Computed values

When F adatom on Al-terminated Al3Ti(110) at an F precoverage of 15.0 nm⁻² (1.4 nm² of surface per periodic cell) is calculated with rev-vdW-DF2 (remark: the surface itself rearranges; the layer rearranges into a higher form than its reference, and a lower one may exist; an adsorbed state may be short-lived; the layer has a lower arrangement that the search missed; may include a further rebuilding of the surface), the d_min(F–Al), adsorbate F to surface Al is 1.82 angstrom.